Computed values

Q: What does PBEsol give for RuCo2NiSi8 (space group Pmmm)?
A: The enthalpy of formation is -0.51 eV/atom.

Task: estimate the PET-OMAD-S+D3(BJ) (machine-learned potential) result for InGaSe2 (space group R3m) (+1.5% uniaxial strain along [1-100]).
Answer: frequency of the lowest Γ-point optical mode (negative values denote imaginary frequencies) 41.66 cm^-1

Q: What does revPBE+D3(BJ) give for TlPI4 (space group Cmmm) (remark: doubtful: the gap is so narrow that the bands may be crossed or inverted)?
A: The computed band gap is 0.14 eV.

Task: estimate the PET-OMAD-S (machine-learned potential) result for CaHCl (space group P63/mmc).
Answer: frequency of the lowest Γ-point optical mode (negative values denote imaginary frequencies) 145.0 cm^-1

Task: estimate the PET-MAD-S 1.6 (machine-learned potential) result for ordered GaSb0.25As0.75 (space group P-43m) (lattice parameters set to In4SbAs3 values).
Answer: bulk modulus 24 GPa

Task: estimate the PBE result for Li2AgF3 (space group C2/m).
Answer: crystallographic density Dx 4.436 g/cm^3, avg. NN distance rNN 2.069 angstrom, lattice constant a 5.435 angstrom, length of lattice vector b 9.423 angstrom, c 5.496 angstrom and conventional unit cell angle β 108.0 °

Task: estimate the SevenNet-l3i5 (machine-learned potential) result for Sn3SiC4 (space group P-43m) (remark: without LO-TO splitting).
Answer: top zone-centre optical mode 660 cm^-1

Q: What does MACE-MPA-0 (machine-learned potential) give for ordered ScIn0.5Ga0.5O3 (space group R3) (+1.5% isotropic strain within the (0001) plane)?
A: The energy difference ΔE with respect to the unstrained lattice is 5.442 meV atom⁻¹ and the mean biaxial stress (tension positive) is 4.839 GPa.